Compound & Symmetry & Method & Result \\
\hline
Co$_{3}$SnN & Fd$\bar{3}$m, cubic & r2SCAN meta-GGA & NN Co–N separation 1.87 angstrom; NN Co–Sn separation 2.56 angstrom \\
Ba$_{3}$CaGe$_{2}$O$_{6}$ & P$\bar{3}$m1, trigonal & r²SCAN shifted to the HSE06 gap & real part of the refractive index at 589 nm with the electric field perpendicular to c 2.15; RI at 589 nm (along c) 2.06 \\